{"compound": "copper zinc oxide CuZn₅O₆", "space_group": "Cm", "method": "DFT (PBE)", "net magnetization [μ_B/atom]": 0.1}
{"compound": "hafnium vanadium sulfide HfVS₄", "space_group": "P3̄m1", "method": "rev-vdW-DF2", "net magnetization [μ_B/atom]": 0.2}
{"compound": "barium titanium manganese oxide Ba₄TiMn₃O₁₂", "space_group": "Cmmm", "method": "PBE+U", "net magnetization [μ_B/atom]": 0.2}
{"compound": "SrCaRu2O6", "space_group": "Amm2", "system": "-0.8% uniaxial strain along [001]", "method": "DFT (PBEsol)", "remark": "doubtful: the k-mesh, or the interpolation on it, may be too coarse", "net magnetization [μ_B/atom]": 0.0}
{"compound": "intermetallic RhCo₂", "space_group": "P3̄m1", "method": "r2SCAN meta-GGA", "net magnetization [μ_B/atom]": 1.4}
{"compound": "MnSe₂O₆", "space_group": "P2₁/c", "system": "-1.5% uniaxial strain along [001]", "method": "LAK", "net magnetization [μ_B/atom]": 0.3}
{"compound": "Heusler MnCo₂Si", "system": "at 2.5 GPa", "method": "r2SCAN meta-GGA", "net magnetization [μ_B/atom]": 1.3, "lab value": "MnCo2Si (Fm-3m) at ambient pressure: saturation moment per atom = 1.27 μB"}
{"compound": "MgV2O4", "space_group": "I41/amd", "system": "+1% biaxial strain in the (001) plane", "method": "DFT (PBEsol)", "net magnetization [μ_B/atom]": 0.0}